Computed values

Task: estimate the DFT (r2SCAN) result for HfO₂:Ce (Pca2₁, Ce on 6.25% of cation sites) ((001) film at +3% biaxial strain, one quasi-random Hf30Ce2O64 cell, single domain, axis 1 the long one and 3 along the polarization as counted from fluorite) (remark: not checked against measurements).
Answer: C11 4 GPa, C22 327 GPa, C33 318 GPa, C23 82 GPa, C13 -19 GPa and C12 -29 GPa